DFT results

[rev-vdW-DF2] gaseous GaC5Cl2H11O2 in the saturated vapor over solid Ga2(mmp)2Cl4, molecular crystal, space group P21/c, 2 formula units per primitive cell (remark: this method missed its lab check on differences between like compounds; melting and decomposition are ignored; this method overstates metal-organics' vapor pressures, on average over tenfold; this functional's sublimation energies depend on the pseudopotentials): vapour-phase mole fraction at the temperature where the vapour pressure reaches 1 Torr = 0.050
[r2SCAN+rVV10//rev-vdW-DF2] gaseous AlC5H12N in the saturated vapor over solid Al2(C5H10N)2H4 (C5H10N has SMILES C1CC[N-]CC1), molecular crystal, space group P21/c, 2 formula units per primitive cell (remark: the same calculation in rev-vdW-DF2 missed its lab check on differences between like compounds; melting and decomposition are ignored; a very soft mode may overstate the entropy and pressure): vapour-phase mole fraction at the temperature where the vapour pressure reaches 1 Torr = 1.3e-10
[PBE0-D4//rev-vdW-DF2] gaseous InC9F6H16NO2 in the saturated vapor over solid In2(C7H10F6NO2)2(Me)4 (C7H10F6NO2 has SMILES COCCNCC([O-])(C(F)(F)F)C(F)(F)F), molecular crystal, space group P21/c, 2 formula units per primitive cell (remark: the same calculation in rev-vdW-DF2 missed its lab check on differences between like compounds; melting and decomposition are ignored; this method overstates metal-organics' vapor pressures, on average over tenfold): vapour-phase mole fraction at the temperature where the vapour pressure reaches 1 Torr = 0.92
[rev-vdW-DF2] gaseous WBr4S in the saturated vapor over solid W2Br8S2, molecular crystal, space group P21/c, 2 formula units per primitive cell (remark: this method missed its lab check on differences between like compounds; melting and decomposition are ignored; the crystal's vibrations may need more k-points; this functional's sublimation energies depend on the pseudopotentials): vapour-phase mole fraction at the temperature where the vapour pressure reaches 1 Torr = 1
[PBE0-D4//rev-vdW-DF2] gaseous Al2(OtBu)6 in the saturated vapor over solid Al2(OtBu)6, molecular crystal, space group P-1, 1 formula unit per primitive cell, hypothetical packing copied from the In analogue, an ordered model of a disordered crystal (remark: the same calculation in rev-vdW-DF2 missed its lab check on differences between like compounds; melting and decomposition are ignored; this method overstates metal-organics' vapor pressures, on average over tenfold): vapour-phase mole fraction at the temperature where the vapour pressure reaches 1 Torr = 1
[rev-vdW-DF2] gaseous GaC6H13O3 in the saturated vapor over solid Ga2(C4H7O3)2(Me)4 (C4H7O3 has SMILES COC(=O)C(C)[O-]), molecular crystal, space group P21/c, 2 formula units per primitive cell (remark: this method missed its lab check on differences between like compounds; melting and decomposition are ignored; this method overstates metal-organics' vapor pressures, on average over tenfold; this functional's sublimation energies depend on the pseudopotentials): vapour-phase mole fraction at the temperature where the vapour pressure reaches 1 Torr = 0.25
[rev-vdW-DF2] gaseous GaC4Cl2H10N in the saturated vapor over solid Ga2(NHtBu)2Cl4, molecular crystal, space group P21/c, 2 formula units per primitive cell (remark: this method missed its lab check on differences between like compounds; melting and decomposition are ignored; this method overstates metal-organics' vapor pressures, on average over tenfold; a very soft mode may overstate the entropy and pressure; this functional's sublimation energies depend on the pseudopotentials): vapour-phase mole fraction at the temperature where the vapour pressure reaches 1 Torr = 7.2e-07
[r2SCAN-D4//rev-vdW-DF2] gaseous Cu2(C10H17N2)2 in the saturated vapor over solid Cu2(C10H17N2)2 (C10H17N2 has SMILES CC1(C)CC2CC(C)(C)[N-]C2=N1), molecular crystal, space group Pbca, 4 formula units per primitive cell (remark: the same calculation in rev-vdW-DF2 missed its lab check on differences between like compounds; melting and decomposition are ignored; this method overstates metal-organics' vapor pressures, on average over tenfold): vapour-phase mole fraction at the temperature where the vapour pressure reaches 1 Torr = 1
[r2SCAN-D4//rev-vdW-DF2] gaseous Zr2(C6H18N4Si)2(NMe2)4 in the saturated vapor over solid Zr2(C6H18N4Si)2(NMe2)4 (C6H18N4Si has SMILES CN(C)[Si]([N-2])(N(C)C)N(C)C), molecular crystal, space group C2/c, 2 formula units per primitive cell (remark: the same calculation in rev-vdW-DF2 missed its lab check on differences between like compounds; melting and decomposition are ignored; this method overstates metal-organics' vapor pressures, on average over tenfold): vapour-phase mole fraction at the temperature where the vapour pressure reaches 1 Torr = 1
[PBE0-D4//rev-vdW-DF2] gaseous W2Cl8O2 in the saturated vapor over solid WOCl4, chain structure, space group I4, 1 formula unit per primitive cell (remark: the same calculation in rev-vdW-DF2 missed its lab check on differences between like compounds; melting and decomposition are ignored): vapour-phase mole fraction at the temperature where the vapour pressure reaches 1 Torr = 1.6e-05